| Formula | System | Functional | Remark | Shortest bond from adsorbate N to surface Mo [Å] |
|---|---|---|---|---|
| (3-aminopropyl)triethoxysilane adsorbed on bare β-Mo2N(001) | coverage 0.69 per nm², intact | vdW-DF2 | the surface is metastable, as it has a lower form | 2.35 |
| N atom adsorbed on Mo(321) at a C precoverage of 9.0 nm⁻² | 1.11 nm² cell | rev-vdW-DF2 | the surface itself rearranges; the search may have missed a lower arrangement of the layer; may include a further rebuilding of the surface | 1.85 |